r2SCAN predicts that the (21-2) surface of ScMgCo4B4 (space group P21/m) (no spin) has a surface energy γ of 2.20 J/m². r2SCAN+rVV10 gives Ga1 K1 Te2 (space group I-42d) a volumetric mass density of 4.30 g/cm3, an energy relative to competing phases of 51 meV/atom and a crystal binding energy relative to isolated atoms of 3.03 eV/atom. r2SCAN+rVV10 predicts that chalcopyrite copper indium ditelluride has a heat of formation of -0.33 eV/atom. In the lab, it shows a formation enthalpy of -107.1 kJ/mol. r2SCAN+rVV10 gives As16 In15 Ta1 (space group I-43m) a heat of formation of -0.30 eV/atom. r2SCAN+U predicts that a (311) slab of manganese(II) aluminate spinel (remark: may be polar) has a surface energy γ of 1.78 J/m². LDA predicts that a dilute Au solute in Hf4 N5 (space group I4/m) has a solution energy of Au relative to its pure element of 3.48 eV, a solution energy of Au referenced to its chemical potential at saturation of 3.48 eV and a lattice volume change per dissolved gold atom of 6.0 Å³. r2SCAN+rVV10 gives Ag1 Bi2 Cl1 S3 (space group P21/m) a total magnetic moment per atom of 0.00 μ_B/atom. the study of a defect (r2SCAN, against HSE06's band edges) gives Li_Zn in In2 P4 Sn1 Zn1 (space group I-42m) a defect formation energy at mid-gap under the most favorable growth conditions of 0.50 eV.